Simulation summary

With r²SCAN, we obtain for Ca3Au intermetallic (space group Pnma, no. 62) a reflectivity (450 nm) of 61 %, a reflectivity (550 nm) of 67 %, a reflectivity (633 nm) of 69 % and a reflectivity (650 nm) of 70 %.
Calculations on the strontium zirconium arsenide SrZrAs2 (space group R3m, no. 160) with r2SCAN+rVV10 yield a reflectivity (450 nm) of 30 %, a reflectivity (550 nm) of 28 %, a reflectivity (633 nm) of 39 % and a reflectivity (650 nm) of 42 %.
Calculations on the cobalt germanide CoGe (space group P6/mmm, no. 191) with r²SCAN yield a reflectivity (450 nm) of 40 %, a reflectivity (550 nm) of 46 %, a reflectivity (633 nm) of 59 % and a reflectivity (650 nm) of 59 %.
Calculations on AgPdSe3 (space group C2/m) with r²SCAN yield a reflectivity (450 nm) of 38 %, a reflectivity (550 nm) of 46 %, a reflectivity (633 nm) of 51 % and a reflectivity (650 nm) of 53 %.
With r²SCAN, we obtain for TiCoAs (space group Pnma) a reflectivity (450 nm) of 50 %, a reflectivity (550 nm) of 55 %, a reflectivity (633 nm) of 52 % and a reflectivity (650 nm) of 53 %.
Calculations on Zr3CTe (space group Cmcm, no. 63) with r²SCAN yield a reflectivity (450 nm) of 41 %, a reflectivity (550 nm) of 47 %, a reflectivity (633 nm) of 53 % and a reflectivity (650 nm) of 53 %.
Calculations on Ta3VMn2 (space group P4/mmm) with r²SCAN yield a reflectivity (450 nm) of 54 %, a reflectivity (550 nm) of 55 %, a reflectivity (633 nm) of 54 % and a reflectivity (650 nm) of 54 %.
With r²SCAN, we obtain for Sc6RhCu5 intermetallic (space group Cmmm, no. 65) a reflectivity (450 nm) of 30 %, a reflectivity (550 nm) of 38 %, a reflectivity (633 nm) of 51 % and a reflectivity (650 nm) of 53 %.
With r²SCAN, we obtain for Ta4C3N (space group Pm-3m) a reflectivity (450 nm) of 49 %, a reflectivity (550 nm) of 79 %, a reflectivity (633 nm) of 85 % and a reflectivity (650 nm) of 85 %.
With r²SCAN, we obtain for Zr3NbZn2 (space group P4/mmm) a reflectivity (450 nm) of 54 %, a reflectivity (550 nm) of 50 %, a reflectivity (633 nm) of 52 % and a reflectivity (650 nm) of 53 %.
With r²SCAN, we obtain for the hafnium ruthenium zinc germanide HfRu4Zn2Ge (space group P4/mmm, no. 123) a reflectivity (450 nm) of 45 %, a reflectivity (550 nm) of 40 %, a reflectivity (633 nm) of 46 % and a reflectivity (650 nm) of 47 %.
Calculations on BaPt2In2 intermetallic (space group P4/nmm, no. 129) with r²SCAN yield a reflectivity (450 nm) of 44 %, a reflectivity (550 nm) of 59 %, a reflectivity (633 nm) of 65 % and a reflectivity (650 nm) of 65 %.
Calculations on the zinc chromium oxide Zn3Cr3O8 (space group R-3m, no. 166) with r2SCAN+U yield a reflectivity (450 nm) of 15 %, a reflectivity (550 nm) of 13 %, a reflectivity (633 nm) of 12 % and a reflectivity (650 nm) of 12 %.
Calculations on AgZn6Al intermetallic (space group P4/mmm, no. 123) with r²SCAN yield a reflectivity (450 nm) of 74 %, a reflectivity (550 nm) of 88 %, a reflectivity (633 nm) of 90 % and a reflectivity (650 nm) of 90 %.
Calculations on ScMg5Pd6 intermetallic (space group P2/m, no. 10) with r²SCAN yield a reflectivity (450 nm) of 50 %, a reflectivity (550 nm) of 60 %, a reflectivity (633 nm) of 64 % and a reflectivity (650 nm) of 66 %.
Calculations on the lithium samarium antimonide Li3SmSb2 (space group P-3m1, no. 164) with r²SCAN yield a reflectivity (450 nm) of 41 %, a reflectivity (550 nm) of 40 %, a reflectivity (633 nm) of 42 % and a reflectivity (650 nm) of 43 %.